Simulation summary

Formula	Symmetry	Method	Calculated energy separation between the highest filled and lowest empty states [eV]
Ga4NP2As	Pm	HSE06	0.045